First-principles data

Calculations on WMoN2 (space group P3m1) (+1.5% uniaxial strain along [0001]) with GGA-PBEsol yield a density of states within about 0.2 eV of the Fermi level of 0.653 states/eV per atom, an energy relative to the unstrained cell of 3.767 meV/atom and a uniaxial stress, positive in tension of 7.134 GPa.